Calculated properties

Task: estimate the r²SCAN molecular dynamics result for one impact of a neutral 25 eV Kr atom on clean W(110) (at normal incidence, lateral offsets 0.87 Å from W at the top and 0.84 Å from W 2.1 Å down from the top, surface at 0 K) (remark: one trajectory, not a mean).
Answer: greatest depth of the Kr (below the host's highest atom, negative above it) -1.20 Å, closest approach of the projectile to any W atom 1.73 Å and greatest recoil energy of any of the slab's W atoms 10.32 eV